## KSb5S8 in Pc
r2SCAN+rVV10 results
D_calc: 4.16 g/cm^3
energy above the convex hull of competing phases: -6 meV per atom
cohesive energy per atom: 3.31 eV atom⁻¹